DFT results

Task: estimate the DFT-PBEsol result for Ti6AlSiC4 (space group P-6m2, hexagonal) (remark: doubtful: the average over energy may be far from the value at the Fermi level itself, and can even change the other way).
Answer: electronic density of states near the Fermi level (within about 0.4 eV) 0.312 states/eV per atom

Task: estimate the PW91 result for Sc5Sn3 (space group P63/mcm, hexagonal) (constrained to the Ti5Sn3 lattice).
Answer: electronic density of states near the Fermi level (within about 0.4 eV) 0.757 states/eV per atom

Q: What does DFT-r2SCAN give for Ta6AlSiC4 (space group P-6m2, hexagonal)?
A: The electronic density of states near the Fermi level (within about 0.4 eV) is 0.319 states/eV per atom.

Q: What does rev-vdW-DF2 give for Li2NbSe2 (space group P-4m2, tetragonal) (P-4m2 ordered phase, 33% dissimilar pairs)?
A: The electronic density of states near the Fermi level (within about 0.4 eV) is 0.800 states/eV per atom and the relative energy vs. the P-4m2 ordering with 67% heteroatomic pairs is 17.61 meV per atom.